beta-KrF2 (P42/mnm), at 2 GPa by DFT-HSE06 => calculated smallest direct gap 4.914 eV
hexagonal scandium monotelluride (ScTe) (P-6m2) by PET-OMAD-S (machine-learned potential) => modulus of rigidity (Hill average) 48.23 GPa, E_VRH 117.4 GPa, elastic tensor component C11 113.8 GPa, elastic tensor component C12 29.08 GPa, elastic tensor component C13 47.10 GPa, elastic tensor component C33 163.2 GPa
two-layer pseudowollastonite (calcium metasilicate) by DFT-PBEsol => static ε_r 10.4 [measured: static permittivity = 6.82 (α, ceramic, at microwave frequency)]
rhombohedral Cd3BeS2Se2 (R3m), (10-10) plane strained biaxially by +1% by DFT-PBEsol (remark: without LO-TO splitting) => highest phonon wavenumber at q = 0 (without LO–TO splitting) 579 cm⁻¹